Crystal  Case  Theory  Remark  Result
near-interfacial V_O defect with one Cl atom added, a-ZrO₂ on a-Al₂O₃  depth in a-Al₂O₃ = 0.1 Å, relative to interface 1  TASK  one site in one model; one charge is only metastable; the same calculation in HSE06 missed its lab check  transition level above valence band of amorphous ZrO2 (0/-1) 4.75 eV
oxygen vacancy near the a-ZrO₂/a-SiO₂ interface  3.0 Å deep in the a-ZrO₂ layer measured from interface 2, bonded to 4 Zr  HISS  one site in one model; the glass itself may hold the carrier; a lower structure may be missing; the same calculation in HSE06 missed its lab check  transition level above valence band of amorphous ZrO2 (+2/0) 5.49 eV